We ran DFT-PBEsol on InPt2Sc in I-4m2 and found that its bulk modulus is 164 GPa. When S3Sc2SeZn in Cm is calculated with DFT-r2SCAN, the density is 3.033 g/cm³, the mean distance to the nearest neighbour is 2.390 Å, the lattice constant a is 8.189 Å, the lattice constant b is 8.240 Å, the lattice constant c is 6.707 Å and the β of the conventional cell is 126.9 °. We ran AM05 on BN3Sn4 in Pm-3m (remark: without LO-TO splitting) and found that its highest zone-center phonon frequency is 530 cm⁻¹. When AsB3PSb in P3m1 is calculated with DFT-PBEsol, the mean electron effective mass is 0.31 electron masses. When GaLaPt2Ti in I-4m2 is calculated with DFT-r2SCAN, the formation energy is -1.05 eV per atom. We ran DFT-r2SCAN on La3S3SeTe2Tl3 in Cm and found that its formation energy is -1.61 eV per atom. We ran vdW-DF-cx on CsTl2NbSe4 in I-42m and found that its volume is 33.3 Å³ per atom. We ran SevenNet-0 (machine-learned potential) on Pb7Sn3 in C2/m (lattice parameters set to In7Sn3 values) (remark: doubtful: it relaxed to a cell whose proportions differ from the given one's by over 8%; without LO-TO splitting) and found that its highest zone-center phonon frequency is 85 cm⁻¹.